Computed values

| formula | space group | system | functional | remark | result |
|---|---|---|---|---|---|
| HfAg | P4/nmm | - | vdW-DF2 | - | elastic stiffness coefficient c13 84.78 GPa; elastic stiffness coefficient c33 105.4 GPa; elastic stiffness coefficient c44 61.01 GPa; Voigt-Reuss-Hill Poisson ratio ν_VRH 0.321; aggregate compressional wave velocity VP 3.633 km s⁻¹; speed of sound (shear waves, polycrystal) 1.865 km s⁻¹ |
| tetragonal TiTa2Fe3 | P4/mmm, #123 | - | DFT-LDA | - | magnetic moment 0.25 μB/atom |
| trigonal Mo2CrTiN4 | P-3m1, #164 | - | HSE12s | - | calculated bandgap 0.00 eV |
| trigonal BaAl2V2O8 | P-3, #147 | - | SevenNet-l3i5 (machine-learned potential) | - | bulk modulus 71 GPa |
| monoclinic Sc4ZrO | C2/c, #15 | +4.5% uniaxial strain parallel to [100] | SevenNet-0 (machine-learned potential) | - | cell volume per atom 19.4 Å3/atom |
| monoclinic Ca3CoC4 | C2/m, #12 | - | DFT-LDA | - | formation enthalpy -0.10 eV per atom |
| Sr2SiH8 | C2/m | - | GW (G0W0@r2SCAN) | - | calculated bandgap 4.85 eV |
| tetragonal CrCo2PdN | P4/mmm, #123 | +1.6% uniaxial strain parallel to [001] | DFT (r2SCAN) | - | magnetic moment 1.31 μB/atom |
| trigonal Ba3Au2Zn2P4 | P-3m1, #164 | - | optPBE-vdW | - | cell volume per atom 25.0 Å3/atom |
| trigonal Ti3MoRu2 | P-3m1, #164 | - | MACE-MPA-0 (machine-learned potential) | - | isotropic shear modulus μ (Hill approximation) 82.88 GPa; E_VRH 219.1 GPa; elastic stiffness coefficient c11 311.2 GPa; elastic stiffness coefficient c12 141.4 GPa; elastic stiffness coefficient c13 167.8 GPa; elastic stiffness coefficient c33 270.8 GPa |
| Zr2Mo2CrC5 | R3m | -1% uniaxial strain along [0001] | DFT (r2SCAN) | doubtful: the average over energy may be far from the value at the Fermi level itself, and can even change the other way | DOS within ~0.2 eV of EF 0.239 states/eV per atom |
| rhombohedral Sr2AuO2I | R-3m, #166 | - | HSE03 | - | calculated bandgap 3.41 eV |